First-principles data

We ran transition-state theory on optB88-vdW//r2SCAN+rVV10 on the reaction Ru(PhEt)(Et-chd·H)* + H2 → RuH(PhEt)(Et-chd·H)* + H* (with that H on an atom that held the fragment) on amorphous SiO2 with 4.1 OH sites per square nanometer on which Ru(PhEt)(Et-chd) has chemisorbed by Ru-O bond formation and H transfer from surface O-H to the Et-chd ligand (1.45 nm² periodic slab, gas held at 10 Pa) (remark: not checked against measurements; a lower path may exist; one patch of a glass that a learned potential made; other bonds change too; the precursor's own reaction is doubtful; the saddle may be that of another motion; the slab has a lower form; with estimated vibrations) and found that its lg(k/s⁻¹) for the reaction starting from the adsorbed state, 250 °C is 4.9.
When the gas-phase reaction CoCp(CO)(NCMe) → CoCp(CO) + MeCN (NCMe: acetonitrile) is calculated with a collision-limit estimate on CCSD(T)//PBE0-D3(BJ) (remark: not checked against measurements; a ground state's spin is unsure; a large T1 diagnostic), the upper limit of log10 k∞ (k∞ in s⁻¹) at 200 °C is 7.9, the upper limit of log10 k∞ (k∞ in s⁻¹) at 300 °C is 9.7 and the upper limit of log10 k∞ (k∞ in s⁻¹) at 400 °C is 11.0.